DFT results

formula; space group; system; theory; remark; result
Pd4Zn2GaSn; P4/mmm, no. 123; cadmium-for-zinc substitution (Cd_Zn) (14-fold site), sublattice concentration 1/8; HSE06; -; density of states within about 0.4 eV of the Fermi energy 0.280 states/eV per atom
Ti3Zn3N; Fd-3m, no. 227; indium-for-zinc substitution (In_Zn) (6-fold site), sublattice concentration 1/12; MS-PBEl; -; density of states within about 0.4 eV of the Fermi energy 0.671 states/eV per atom
Nb3Se4; P63/m, no. 176; tellurium-for-selenium substitution (Te_Se) (6-fold site), sublattice concentration 1/24; PBEsol; -; density of states within about 0.4 eV of the Fermi energy 0.423 states/eV per atom
La2Ir4AlSn3; P-4m2, no. 115; neutral tin vacancy defect (Vac_Sn) (5-fold site), 30-atom host supercell; r2SCAN; -; density of states within about 0.4 eV of the Fermi energy 0.659 states/eV per atom
ordered Sn0.125Si0.875; P21/m, no. 11; -; HSE06; -; density of states within about 0.4 eV of the Fermi energy 0.105 states/eV per atom
Pd4NiCuSn2; Pmmm, no. 47; -; MS1; -; density of states within about 0.4 eV of the Fermi energy 0.394 states/eV per atom
NiPdPt2Sn2; Pm; -; LDA; -; density of states within about 0.4 eV of the Fermi energy 0.419 states/eV per atom
Mg2Y3Sc; P4/mmm, no. 123; neutral scandium on the magnesium site (Sc_Mg), 54-atom host supercell; WC; -; density of states within about 0.4 eV of the Fermi energy 1.403 states/eV per atom
V2W3C2N3; P3m1, no. 156; oxygen-for-nitrogen substitution (O_N) (next to 6 W), sublattice concentration 1/12; r2SCAN; -; density of states within about 0.4 eV of the Fermi energy 0.297 states/eV per atom
In2AlAs2Sb; C2/m, no. 12; -; HSE06; -; density of states within about 0.4 eV of the Fermi energy 0.341 states/eV per atom
La6In2NO; Fm-3m, no. 225; tin-for-indium substitution (Sn_In), sublattice concentration 1/8; LDA; doubtful; density of states within about 0.4 eV of the Fermi energy 0.612 states/eV per atom
HfCo2P2; P-3m1; neutral Hf vacancy, 30-atom cell; r2SCAN; -; density of states within about 0.4 eV of the Fermi energy 0.652 states/eV per atom
SrPt3P; C2/m, no. 12; -; rev-vdW-DF2; -; density of states within about 0.4 eV of the Fermi energy 0.427 states/eV per atom
YPdAs2; C2/m, no. 12; -; r2SCAN+rVV10; -; density of states within about 0.4 eV of the Fermi energy 0.606 states/eV per atom
BaMgAu2Al2; P-3m1, no. 164; potassium-for-barium substitution (K_Ba), sublattice concentration 1/9; MS-B86bl; -; density of states within about 0.4 eV of the Fermi energy 0.399 states/eV per atom
HfCoGe; P-62m; -; PBEsol; -; "density of states within about 0.4 eV of the Fermi energy 0.642 states/eV per atom; spin polarization near EF 2.71 %; highest spin moment of any atom 0.227 μB"